ωB97X-D3(BJ) predicts that gaseous MoO2(NH2)(iPr-amd)⁻ (doublet, anion of: amido(N,N'-diisopropylacetamidinato)dioxomolybdenum) has a ∠(N–Mo–O)_max of 146 ° and an angle between two Mo–O bonds of 112 °.